Calculations on an O atom (of a hydroxyl; neighbours Zn at 1.97 Å (which has 5 O), Zn at 2.16 Å (4 O), In at 2.22 Å (6 O); H at 0.984 Å; 0.98 Å from the defect) at interstitial H (charge +1; as a hydroxyl; nearest metals Zn at 2.4 Å, In at 2.5 Å, Zn at 2.5 Å, Ga at 2.6 Å and Zn at 2.7 Å) in amorphous phase of In-Ga-Zn-O with 3:2:1 cation stoichiometry (broadening of 1 eV, energy axis shifted so the ZnO peak matches experiment) with r2SCAN with half a core hole (remark: such values missed their lab check; a learned potential made the glass) yield an E_onset (O K-edge, σ = 0.25 Mb) of 533.91 eV, an O K-edge XAS centroid (528–548 eV) of 540.12 eV and an oxygen K-shell absorption peak energy E_p (only peak) of 539.2 eV. Calculations on gaseous GaCl2(NEtMe) (name: dichloro(ethylmethylamido)gallium) with binary-encounter-Bethe (BEB) theory on G0W0 levels//ωB97X-D3(BJ) (remark: not checked against measurements) yield a total electron-impact ionization cross section at 70 eV of 20.2 Å², a total electron-impact ionization cross section at 100 eV of 19.7 Å², a total electron-impact ionization cross section at 200 eV of 15.8 Å², a total electron-impact ionization cross section at 500 eV of 9.48 Å² and a total electron-impact ionization cross section at 1000 eV of 5.84 Å². Calculations on an intermediate of the gas-phase ligand exchange Ru(CH2CHCH2)2(cod) + Al(CH3)3 → Ru(CH2CHCH2)(CH3)(cod) + Al(CH2CHCH2)(CH3)2 (singlet, with both the old and the new bonds; cod: 1,5-cyclooctadiene) with r2SCAN-D4//ωB97X-D3(BJ) (remark: not checked against measurements) yield a ΔH(298 K) relative to separated reactants of 57.1 kJ/mol. Calculations on the vacancy-O pair (VC–OC) in 4H-SiC (P6_3mc, #186) (first defect on the hexagonal (h) and second on the cubic (k) C site, net magnetic moment 1 μB when the charge is +1 and 0 μB when it is 0) with hybrid DFT (HSE06) yield a charge-state transition level (0/+1) referenced to the VBM of 1.69 eV and a donor ionization energy (0/+1) of 1.45 eV.